DFT results

When a neutral vacancy on the Zn sublattice in triclinic Ga3LaZn [P-1] (30-atom cell, from the pure elements) is calculated with r2SCAN+SOC (remark: doubtful: it includes the strain energy of another functional's geometry), the defect formation enthalpy ΔHf is 0.44 eV.